Simulation summary

Crystal & Symmetry & System & Functional & Remark & Result \\
\hline
α-Al2O3 & R-3c & Ga on Al's site next to interstitial H, in its lowest form at each charge & HSE06 & not checked against measurements & lowest principal value of the elastic dipole (positive if it expands the crystal) (charge +1, Fermi level at the valence band top) 3.6 eV; middle principal value of the elastic dipole (positive if it expands the crystal) (charge +1, Fermi level at the valence band top) 8.7 eV; highest principal value of the elastic dipole (positive if it expands the crystal) (charge +1, Fermi level at the valence band top) 15.7 eV \\
4H-SiC & P63mc & P on Si's site next to Ti on Si's site, in its lowest form at each charge & r2SCAN & not checked against measurements & lowest principal value of the elastic dipole (positive if it expands the crystal) (charge +1, Fermi level at the valence band top) -2.8 eV; middle principal value of the elastic dipole (positive if it expands the crystal) (charge +1, Fermi level at the valence band top) 5.7 eV; highest principal value of the elastic dipole (positive if it expands the crystal) (charge +1, Fermi level at the valence band top) 8.9 eV \\
monoclinic HfO2 & P21/c & Ca on Hf's site next to Ta on Hf's site, in its lowest form at each charge & HSE06 & the pair may not be bound; the supercell may bias an open shell's anisotropy; not checked against measurements & lowest principal value of the elastic dipole (positive if it expands the crystal) (charge -3, Fermi level at the valence band top) 6.7 eV; middle principal value of the elastic dipole (positive if it expands the crystal) (charge -3, Fermi level at the valence band top) 10.5 eV; highest principal value of the elastic dipole (positive if it expands the crystal) (charge -3, Fermi level at the valence band top) 22.3 eV \\
monoclinic zirconium dioxide & - & Ti dopant on a Zr site neighboring a Ge dopant on a Zr site (Ti$_\text{Zr}$–Ge$_\text{Zr}$), in its lowest form at each charge & HSE06 & the pair may not be bound; the supercell may bias an open shell's anisotropy; not checked against measurements & lowest principal value of the elastic dipole (positive if it expands the crystal) (charge -3, Fermi level at the valence band top) 4.0 eV; middle principal value of the elastic dipole (positive if it expands the crystal) (charge -3, Fermi level at the valence band top) 4.9 eV; highest principal value of the elastic dipole (positive if it expands the crystal) (charge -3, Fermi level at the valence band top) 19.2 eV \\